Simulation summary

- neutral Ar atom interacting with a neutral Au atom in vacuum, lowest electronic state found, relative to the separated-atom limit: scalar-relativistic PBE0 (remark: not checked against measurements) interaction energy (2.2 Å apart) 1.074 eV, interaction energy (2.4 Å apart) 0.537 eV, interaction energy (2.6 Å apart) 0.277 eV, interaction energy (2.8 Å apart) 0.140 eV, interaction energy (3 Å apart) 0.067 eV
- neutral Ba atom interacting with a neutral Pt atom in vacuum, lowest electronic state found, relative to the separated-atom limit: scalar-relativistic ωB97M-V (remark: not checked against measurements) interaction energy (0.4 Å apart) 9086.4 eV, interaction energy (0.45 Å apart) 6349.5 eV, interaction energy (0.5 Å apart) 4591.7 eV, interaction energy (0.6 Å apart) 2549.8 eV, interaction energy (0.7 Å apart) 1468.6 eV, interaction energy (0.8 Å apart) 883.3 eV
- an isolated pair of neutral Sn and Xe atoms, lowest electronic state found, relative to the separate atoms: scalar-relativistic r2SCAN (remark: not checked against measurements) interaction energy (2.4 Å apart) 1.765 eV, interaction energy (2.6 Å apart) 0.684 eV, interaction energy (2.8 Å apart) 0.176 eV, interaction energy (3 Å apart) -0.042 eV, interaction energy (3.25 Å apart) -0.125 eV
- neutral K atom interacting with a neutral Rh atom in vacuum, lowest electronic state found, relative to the separated-atom limit: scalar-relativistic Hartree-Fock (remark: not checked against measurements) interaction energy (0.25 Å apart) 9019.4 eV, interaction energy (0.3 Å apart) 6013.0 eV, interaction energy (0.35 Å apart) 4114.9 eV, interaction energy (0.4 Å apart) 2861.5 eV, interaction energy (0.45 Å apart) 2058.9 eV, interaction energy (0.5 Å apart) 1521.3 eV
- neutral Ga atom interacting with a neutral Pb atom in vacuum, lowest electronic state found, relative to the separated-atom limit: scalar-relativistic Hartree-Fock (remark: not checked against measurements) interaction energy (0.35 Å apart) 8820.5 eV, interaction energy (0.4 Å apart) 6079.7 eV, interaction energy (0.45 Å apart) 4305.4 eV, interaction energy (0.5 Å apart) 3080.5 eV, interaction energy (0.6 Å apart) 1626.8 eV, interaction energy (0.7 Å apart) 924.5 eV
- neutral Ca atom interacting with a neutral Hg atom in vacuum, lowest electronic state found, relative to the separated-atom limit: scalar-relativistic Hartree-Fock (remark: not checked against measurements) interaction energy (2.2 Å apart) 3.663 eV, interaction energy (2.4 Å apart) 2.246 eV, interaction energy (2.6 Å apart) 1.476 eV, interaction energy (2.8 Å apart) 0.896 eV, interaction energy (3 Å apart) 0.558 eV, interaction energy (3.25 Å apart) 0.334 eV
- neutral Li atom interacting with a neutral Ba atom in vacuum, lowest electronic state found, relative to the separated-atom limit: scalar-relativistic Hartree-Fock (remark: not checked against measurements) interaction energy (0.35 Å apart) 976.3 eV, interaction energy (0.4 Å apart) 711.7 eV, interaction energy (0.45 Å apart) 535.5 eV, interaction energy (0.5 Å apart) 411.2 eV, interaction energy (0.6 Å apart) 249.7 eV, interaction energy (0.7 Å apart) 156.6 eV
- neutral Si atom interacting with a neutral In atom in vacuum, lowest electronic state found, relative to the separated-atom limit: scalar-relativistic MP2 (remark: not checked against measurements) interaction energy (0.25 Å apart) 7424.5 eV, interaction energy (0.3 Å apart) 4936.9 eV, interaction energy (0.35 Å apart) 3437.5 eV, interaction energy (0.4 Å apart) 2420.4 eV, interaction energy (0.45 Å apart) 1739.6 eV, interaction energy (0.5 Å apart) 1282.3 eV
- neutral C atom interacting with a neutral Hg atom in vacuum, lowest electronic state found, relative to the separated-atom limit: scalar-relativistic MP2 (remark: not checked against measurements) interaction energy (1.1 Å apart) 33.86 eV, interaction energy (1.2 Å apart) 20.86 eV, interaction energy (1.3 Å apart) 12.64 eV, interaction energy (1.4 Å apart) 7.462 eV, interaction energy (1.5 Å apart) 4.097 eV, interaction energy (1.6 Å apart) 2.085 eV
- an isolated pair of neutral Mg and Mn atoms, lowest electronic state found, relative to the separate atoms: scalar-relativistic PBE0 (remark: not checked against measurements) interaction energy (0.45 Å apart) 842.2 eV, interaction energy (0.5 Å apart) 616.8 eV, interaction energy (0.6 Å apart) 358.0 eV, interaction energy (0.7 Å apart) 225.8 eV, interaction energy (0.8 Å apart) 147.7 eV, interaction energy (0.9 Å apart) 95.97 eV
- neutral Ga atom interacting with a neutral Sr atom in vacuum, lowest electronic state found, relative to the separated-atom limit: scalar-relativistic ωB97M-V (remark: not checked against measurements) interaction energy (1.2 Å apart) 63.37 eV, interaction energy (1.3 Å apart) 43.44 eV, interaction energy (1.4 Å apart) 30.15 eV, interaction energy (1.5 Å apart) 21.22 eV, interaction energy (1.6 Å apart) 15.17 eV, interaction energy (1.8 Å apart) 8.099 eV
- neutral B atom interacting with a neutral Sn atom in vacuum, lowest electronic state found, relative to the separated-atom limit: scalar-relativistic r2SCAN (remark: not checked against measurements) interaction energy (0.125 Å apart) 11358.3 eV, interaction energy (0.15 Å apart) 8279.0 eV, interaction energy (0.2 Å apart) 4880.6 eV, interaction energy (0.25 Å apart) 3071.8 eV, interaction energy (0.3 Å apart) 2018.7 eV, interaction energy (0.35 Å apart) 1386.4 eV
- neutral Sb atom interacting with a neutral Hg atom in vacuum, lowest electronic state found, relative to the separated-atom limit: scalar-relativistic CCSD(T) (remark: not checked against measurements) interaction energy (2.6 Å apart) 0.441 eV, interaction energy (2.8 Å apart) 0.173 eV, interaction energy (3 Å apart) 0.058 eV
- neutral Kr atom interacting with a neutral Zr atom in vacuum, lowest electronic state found, relative to the separated-atom limit: scalar-relativistic LDA (remark: not checked against measurements) interaction energy (0.3 Å apart) 9062.4 eV, interaction energy (0.35 Å apart) 6052.9 eV, interaction energy (0.4 Å apart) 4215.2 eV, interaction energy (0.45 Å apart) 3069.5 eV, interaction energy (0.5 Å apart) 2235.9 eV, interaction energy (0.6 Å apart) 1197.9 eV
- neutral Ne atom interacting with a neutral Sr atom in vacuum, lowest electronic state found, relative to the separated-atom limit: scalar-relativistic CCSD(T) (remark: not checked against measurements) interaction energy (0.2 Å apart) 7322.7 eV, interaction energy (0.25 Å apart) 4613.1 eV, interaction energy (0.3 Å apart) 3024.9 eV, interaction energy (0.35 Å apart) 2061.0 eV, interaction energy (0.4 Å apart) 1458.2 eV, interaction energy (0.45 Å apart) 1068.1 eV
- neutral Ca atom interacting with a neutral Pt atom in vacuum, lowest electronic state found, relative to the separated-atom limit: scalar-relativistic ωB97M-V (remark: not checked against measurements) interaction energy (0.3 Å apart) 8884.4 eV, interaction energy (0.35 Å apart) 5962.1 eV, interaction energy (0.4 Å apart) 4106.1 eV, interaction energy (0.45 Å apart) 2893.6 eV, interaction energy (0.5 Å apart) 2092.4 eV, interaction energy (0.6 Å apart) 1166.8 eV
- neutral C atom interacting with a neutral Hf atom in vacuum, lowest electronic state found, relative to the separated-atom limit: scalar-relativistic Hartree-Fock (remark: not checked against measurements; lacks spin-orbit coupling, which matters here) interaction energy (0.8 Å apart) 122.9 eV, interaction energy (0.9 Å apart) 71.86 eV, interaction energy (1 Å apart) 41.98 eV, interaction energy (1.1 Å apart) 24.28 eV, interaction energy (1.2 Å apart) 13.81 eV, interaction energy (1.3 Å apart) 7.411 eV
- an isolated pair of neutral Ca and Os atoms, lowest electronic state found, relative to the separate atoms: scalar-relativistic ωB97M-V (remark: not checked against measurements; lacks spin-orbit coupling, which matters here) interaction energy (1.6 Å apart) 6.601 eV, interaction energy (1.8 Å apart) 1.947 eV, interaction energy (2 Å apart) 0.313 eV, interaction energy (2.2 Å apart) -0.508 eV
- an isolated pair of neutral V and Zr atoms, lowest electronic state found, relative to the separate atoms: scalar-relativistic ωB97M-V (remark: not checked against measurements) interaction energy (2 Å apart) -1.168 eV
- neutral S atom interacting with a neutral In atom in vacuum, lowest electronic state found, relative to the separated-atom limit: scalar-relativistic Hartree-Fock (remark: not checked against measurements; the basis may hold a barely bound electron too tightly) interaction energy (0.45 Å apart) 1946.2 eV
- neutral Sr atom interacting with a neutral W atom in vacuum, lowest electronic state found, relative to the separated-atom limit: scalar-relativistic CCSD(T) (remark: not checked against measurements; lacks spin-orbit coupling, which matters here) interaction energy (1.8 Å apart) 6.857 eV, interaction energy (2 Å apart) 3.056 eV, interaction energy (2.4 Å apart) 0.400 eV, interaction energy (2.6 Å apart) -0.445 eV, interaction energy (2.8 Å apart) -0.873 eV
- neutral Rh atom interacting with a neutral W atom in vacuum, lowest electronic state found, relative to the separated-atom limit: scalar-relativistic MP2 (remark: not checked against measurements) interaction energy (0.4 Å apart) 7532.4 eV, interaction energy (0.45 Å apart) 5219.8 eV, interaction energy (0.5 Å apart) 3671.8 eV, interaction energy (0.6 Å apart) 1961.6 eV, interaction energy (0.7 Å apart) 1115.8 eV, interaction energy (0.8 Å apart) 645.8 eV
- an isolated pair of neutral As and Ba atoms, lowest electronic state found, relative to the separate atoms: scalar-relativistic LDA (remark: not checked against measurements) interaction energy (0.3 Å apart) 10682.9 eV, interaction energy (0.35 Å apart) 7255.8 eV, interaction energy (0.4 Å apart) 5016.6 eV, interaction energy (0.45 Å apart) 3530.0 eV, interaction energy (0.5 Å apart) 2572.1 eV, interaction energy (0.6 Å apart) 1465.0 eV
- Kr + Kr system (two neutral atoms in free space), lowest electronic state found, relative to the separated-atom limit: scalar-relativistic Hartree-Fock (remark: the same calculation in r2SCAN missed its lab check on noble gases' repulsion below 80 eV) interaction energy (2.2 Å apart) 5.416 eV, interaction energy (2.4 Å apart) 2.985 eV, interaction energy (2.6 Å apart) 1.625 eV, interaction energy (2.8 Å apart) 0.874 eV, interaction energy (3 Å apart) 0.466 eV, interaction energy (3.25 Å apart) 0.209 eV